DFT results

Crystal & Space group & System & Functional & Computed band-gap energy [eV] \\
\hline
FePdAl2 & P4/mmm & - & PBEsol+SOC & 0.00 \\
tetragonal Au$_{2}$Cu$_{2}$SbSn & No. 107 & - & r2SCAN & 0.00 \\
orthorhombic Al$_{3}$Ta$_{2}$(100) & No. 43 & 9.1 Å film & PBEsol & 0.00 \\
rhombohedral CsLaS$_{2}$ & No. 166 & - & HSE06 & 3.36 \\